DFT results

According to PBEsol on HSE06 geometries, In on Si's site next to a vacancy of Si in diamond cubic Si in Fd-3m (charge -2, spin 1/2, about C2h symmetry, nucleus: Si with 3 Si at 2.34 to 2.39 Å and 1 In at 2.83 Å, with the most spin, mean of 4 alike) (remark: the isotropic part lacks core polarization) has an isotropic ²⁹Si hyperfine coupling a of -125 MHz and an axial ²⁹Si hyperfine coupling b (A∥ = a + 2b) of -12.1 MHz.